Calculated properties

Task: estimate the HSEsol result for Ba2AuCu [R3m, no. 160] (ε_[1-100] = +1.2%, uniaxial).
Answer: cell volume per atom 38 Å^3/atom